DFT results

We ran r2SCAN on a Cd dopant on an Al site (next to 1 N) in Al₃N₂P [P3m1] (8.33% Cd doping) and found that its density of electronic states g(E) within roughly 0.4 eV on either side of the Fermi level is 0.126 states/eV per atom.
We ran LAK on ZrWS2Se2 [P3m1] and found that its density of electronic states g(E) within roughly 0.4 eV on either side of the Fermi level is 0.172 states/eV per atom.
When neutral antisite Ge on the Te sublattice (next to 3 Sb and 3 Te) in GeSb₂Te₄ [R3̄m] (supercell of 28 atoms) is calculated with LDA, the density of electronic states g(E) within roughly 0.4 eV on either side of the Fermi level is 0.418 states/eV per atom.
We ran LDA on NiPtSi₂(1 1 0) [P4mm] (d_slab = 6.9 Å) (remark: doubtful: it includes the strain energy of another functional's geometry) and found that its surface energy γ is 1.09 J m⁻².
We ran SevenNet-0 (machine-learned potential) on K₂La₂O₁₂SnZr₃ [I4mm] and found that its heat of formation is -2.93 eV atom⁻¹.
We ran r2SCAN on GeLaO₈SiTa(1 0 0) [I4̄m2] (d_slab = 6.9 Å) and found that its ionization potential is 7.35 eV.
When MoPb₂(0001) [P6₂22] (d_slab = 5.0 Å) is calculated with PW91, the theoretical bandgap energy is 0.00 eV.
When IrO₄Pt(1 0 0) [P4̄2₁m] (d_slab = 6.9 Å) is calculated with PBE, the average nearest-neighbor distance is 1.965 Å, the slab thickness between the outermost nuclei is 6.708 Å and the separation of the closest pair of atoms is 1.930 Å.
When KO₂Sb(0 0 1) [C2/c] (d_slab = 6.9 Å) is calculated with PBEsol, the theoretical direct band gap is 1.943 eV.
We ran r2SCAN on cubic Na₃S₄Sb and found that its lattice constant a is 7.177 Å, its mass density is 2.865 g/cm3, its average nearest-neighbor distance is 2.570 Å and its Na–neighbour distance averaged over the 4 closest atoms is 2.943 Å. In experiments on it, a = 7.191 Å (cubic).
We ran WC on the (10-10) surface of wurtzite GaSb [P63mc] (7.5 Å film) and found that its ionization potential is 4.60 eV. Experimentally, GaSb (F-43m) has an ionisation energy of 4.76 eV.
We ran PBEsol on TiWC2 [R-3m] and found that its atomic volume is 10.0 Å3/atom.
We ran LDA on a Cl dopant on a Se site (site 2 of 2) in Ga₃InS₂Se₂ [P3m1] (substituted fraction x = 1/8) (remark: doubtful) and found that its total spin moment per cell is 0.352 μB and its largest on-site spin moment is 0.020 μB.
We ran PBE on the (001) surface of GaAl2 [Immm] (17.4 Å film) and found that its average nearest-neighbor distance is 2.848 Å, its slab thickness between the outermost nuclei is 15.73 Å and its separation of the closest pair of atoms is 2.832 Å.
When AuNiSn₂ [P3̄m1] is calculated with PBE, the density of electronic states g(E) within roughly 0.2 eV on either side of the Fermi level is 0.487 states/eV per atom and the mean carrier speed at the Fermi energy is 6.997 10⁵ m/s.
We ran PBE on a neutral Rb vacancy in RbTl2Bi [I4/mmm] (under -0.8% of biaxial strain in the (001) plane, 32-atom cell, from the pure elements) and found that its ΔEf is 0.56 eV.